1. Sr₂TiMnO₆ [P4/mmm, No. 123]: GGA-PBEsol (remark: not the ground state; doubtful) density of states within about 0.4 eV of the Fermi level 0.118 states/eV per atom, spin polarisation near the Fermi level 83.71 %
2. Ta2AsP [P-6m2]: GGA-PBEsol density of states within about 0.4 eV of the Fermi level 0.178 states/eV per atom
3. Ge₇C [P3m1, No. 156], neutral Ge vacancy (site 5 of 7), cell size N_atoms = 32: GGA-PBEsol (remark: doubtful) density of states within about 0.4 eV of the Fermi level 0.234 states/eV per atom
4. ordered W₀.₅Mo₀.₅N [P6₃/mmc, No. 194], neutral antisite Mo on the W sublattice, cell size N_atoms = 32: optB86b-vdW density of states within about 0.4 eV of the Fermi level 0.426 states/eV per atom
5. BaNbS₃ [P6₃/mmc, No. 194], Bi at the Nb position, sublattice concentration 1/6: DFT-LDA (remark: doubtful: the average over energy may be far from the value at the Fermi level itself, and can even change the other way) density of states within about 0.4 eV of the Fermi level 0.167 states/eV per atom
6. Hf₄TlSn₂ [Cmmm, No. 65]: GGA-PBE density of states within about 0.4 eV of the Fermi level 0.536 states/eV per atom
7. Ti₃IrSi₄ [Pmc2₁, No. 26], neutral Si vacancy (site 1 of 4), cell size N_atoms = 32: GGA-PBE density of states within about 0.4 eV of the Fermi level 0.595 states/eV per atom
8. LaFeSi [P4/nmm, No. 129], Co at the Fe position, sublattice concentration 1/8: GGA-PBE density of states within about 0.4 eV of the Fermi level 0.800 states/eV per atom
9. HfTaN₂ [Amm2, No. 38], neutral Hf vacancy (site 1 of 2), cell size N_atoms = 36: GGA-PBEsol density of states within about 0.4 eV of the Fermi level 0.317 states/eV per atom
10. aluminum: r2SCAN+D4 density of states within about 0.4 eV of the Fermi level 0.379 states/eV per atom
11. Laves phase KBi₂, Sb at the Bi position, sublattice concentration 1/16: SCAN (remark: doubtful: the k-mesh, or the interpolation on it, may be too coarse) density of states within about 0.4 eV of the Fermi level 0.269 states/eV per atom
12. Cs2GeCS [P-6m2], Sb substituting for Ge, 1 in 7: PBE+D3(BJ) density of states within about 0.4 eV of the Fermi level 0.437 states/eV per atom
13. Ta₃VNb₂N₆ [P31m, No. 157]: TPSS density of states within about 0.4 eV of the Fermi level 0.159 states/eV per atom, energy of mixing from Ta2NbN3 and V2NbN3 in the P-62m structure -0.152 meV/atom
14. Nb₂CSn MAX phase, O at the C position, dopant: O, 12.5%: GGA-PBEsol density of states within about 0.4 eV of the Fermi level 0.504 states/eV per atom
15. Ba₅Al₅Pb [P-6m2, No. 187]: r²SCAN density of states within about 0.4 eV of the Fermi level 0.387 states/eV per atom
16. Mo₃Mn₃Pt₂ [P-6m2, No. 187], Ga at the Pt position (site 1 of 2), dopant: Ga, 25%: GGA-PBE density of states within about 0.4 eV of the Fermi level 0.859 states/eV per atom, spin polarisation near the Fermi level -4.85 %, net spin moment of the cell 4.225 μB, largest spin moment on one atom 1.718 μB
17. MnFeTi₂O₆ [R3, No. 146]: r²SCAN density of states within about 0.4 eV of the Fermi level 0.234 states/eV per atom, spin polarisation near the Fermi level 76.32 %, largest spin moment on one atom 3.806 μB
18. RhGe [Pnma], neutral Rh-on-Ge antisite, 32-atom cell: r²SCAN density of states within about 0.4 eV of the Fermi level 0.478 states/eV per atom
19. Ti2CN [R-3m], O substituting for C, 25% O: GGA-PBE density of states within about 0.4 eV of the Fermi level 0.355 states/eV per atom
20. CaZn₅ [P6/mmm, No. 191]: DFT-LDA (remark: doubtful) density of states within about 0.4 eV of the Fermi level 0.343 states/eV per atom
21. CoNiSi4 [Fddd]: r²SCAN density of states within about 0.4 eV of the Fermi level 0.180 states/eV per atom
22. ZrNbB4 [Immm]: GGA-PBEsol density of states within about 0.4 eV of the Fermi level 0.244 states/eV per atom, Drude plasma energy (mean over directions) 6.640 eV, resistivity times mean free path, ρλ (mean over directions) 9.626 10⁻¹⁶ Ω m², energy of mixing from ZrB2 and NbB2 in the P6/mmm structure -0.785 meV/atom
23. SrPd₂Ge₂ [I4/mmm, No. 139], neutral interstitial Sr, cell size N_atoms = 25: GGA-PBEsol density of states within about 0.4 eV of the Fermi level 0.417 states/eV per atom
24. Y₄C₄I₃Br, sheet: r²SCAN density of states within about 0.4 eV of the Fermi level 0.238 states/eV per atom
25. Zr₂N [P4₂/mnm, No. 136], C at the N position, sublattice concentration 1/8: GGA-PBEsol density of states within about 0.4 eV of the Fermi level 0.528 states/eV per atom
26. Hf3TiC2N2 [P4mm]: r²SCAN density of states within about 0.4 eV of the Fermi level 0.220 states/eV per atom
27. Ta8Si7C [Fm-3m]: GGA-PBE density of states within about 0.4 eV of the Fermi level 0.489 states/eV per atom, energy of mixing from TaC and TaSi in the Fm-3m structure 29.85 meV/atom
28. SnTiSe₄, sheet: DFT-LDA density of states within about 0.4 eV of the Fermi level 0.311 states/eV per atom
29. HfTaNbC₃ [P3m1, No. 156], neutral Ta vacancy, cell size N_atoms = 24: DFT-LDA density of states within about 0.4 eV of the Fermi level 0.291 states/eV per atom
30. MnPd2 [Pnma]: GGA-PBEsol density of states within about 0.4 eV of the Fermi level 0.549 states/eV per atom, largest spin moment on one atom 3.736 μB [experimental value: ordered moment 4 μB (orthorhombic, powder, for Mn, sample with 32 at% Mn, neutron diffraction)]
31. C54 titanium digermanide, Hf at the Ti position, dopant: Hf, 12.5%: GGA-PBEsol density of states within about 0.4 eV of the Fermi level 0.380 states/eV per atom
32. Nb₂Cr₂CN [P2₁/m, No. 11]: r²SCAN density of states within about 0.4 eV of the Fermi level 0.423 states/eV per atom